DFT results

DFT (PBEsol) gives NpPt [Cmcm] (+3% isotropic strain within the (001) plane) a lowest optical phonon frequency at Γ (imaginary shown as negative) of 47.85 cm⁻¹.
B3PW91 predicts that alpha-SrSiO3 has a computed minimum direct energy gap of 6.822 eV.
r2SCAN meta-GGA gives SrPdAs2O6 [R3m] a B_0 of 68 GPa.
PET-OMat-S (machine-learned potential) gives MnRh5Cu2 [I4/mmm] (+1.6% biaxial strain in the (100) plane, other dimensions held) a strain energy per atom of 8.161 meV/atom and a mean biaxial stress (tension positive) of 6.121 GPa.
r2SCAN meta-GGA predicts that Mn2V3AlS8 [R-3m] has a density of 3.472 g/cm^3, a mean NN distance of 2.391 Å, a unit cell dimension a of 7.121 Å, a unit-cell edge length c of 17.84 Å and a ⟨d_NN⟩ (V site, 6-fold coordination) of 2.447 Å.
PET-OMAD-S+D3(BJ) (machine-learned potential) predicts that GeH3Cl [Cmc21] (at p = 4 GPa) has a lowest optical phonon frequency at Γ (imaginary shown as negative) of 84.76 cm⁻¹.
CHGNet 0.3.0 (machine-learned potential) predicts that VPd5Te [P4/mmm] (+1.5% [001] uniaxial strain) has a cell volume per atom of 17 Å^3/atom.
optPBE-vdW gives ordered Ge0.9Sn0.1 [I-4] ((001) biaxial strain, ε_∥ = +1.6%, ε_⊥ = 0) a density of states within about 0.2 eV of the Fermi energy of 0.042 states/eV per atom, a strain energy per atom of 4.443 meV/atom and a mean biaxial stress (tension positive) of 1.853 GPa.
DFT (PBEsol) gives Cs2H4AsPO8 [C2] an electron effective mass m* of 0.60 mₑ.
r2SCAN meta-GGA predicts that UGeSe [I4/mmm] has a density of states within about 0.2 eV of the Fermi energy of 1.883 states/eV per atom, a DOS spin polarization near E_F of 90.04 % and a largest atomic spin magnetic moment of 2.036 μB. As measured, it has an ordered moment of 0.3 μB (UGeTe type, for U).
PET-OMAD-S (machine-learned potential) gives K2PbCl4 [C2/m] a cell volume per atom of 31 Å^3/atom.
BEEF-vdW gives In6N5As [P31m] (-1.6% [11-20] uniaxial strain) a strain energy per atom of 1.741 meV/atom and a uniaxial stress (tension positive) of -1.879 GPa.
optPBE-vdW predicts that CoAu3In3Sn [Pmm2] (spin-polarized, FM) has a density of states within about 0.4 eV of the Fermi energy of 0.547 states/eV per atom, a DOS spin polarization near E_F of -22.88 % and a largest atomic spin magnetic moment of 0.690 μB.
r2SCAN meta-GGA gives KNi2S2 [I4/mmm] a formation energy per atom of -0.7 eV per atom.
PET-MAD-S 1.6 (machine-learned potential) gives NaKMg2BiSb [Aem2] an arithmetic mean of the Voigt and Reuss shear moduli of 13.89 GPa, a polycrystalline Young's modulus (Hill) of 34.75 GPa, a VRH Poisson's ratio of 0.251, a longitudinal sound speed in the polycrystalline material of 3.230 km/s, a shear sound speed (polycrystalline) of 1.862 km/s and a Debye temperature derived from elastic moduli of 197.0 K.
MACE-MPA-0 (machine-learned potential) predicts that Ru2NiSi2 [P3m1] has a lowest optical phonon frequency at Γ (imaginary shown as negative) of 72.80 cm⁻¹.